Simulation summary

- ordered Na0.5Li0.5CaInF6 (P3): SevenNet-l3i5 (machine-learned potential) formation energy referenced to the P3 phases of NaCaInF6 and LiCaInF6 2.549 meV/atom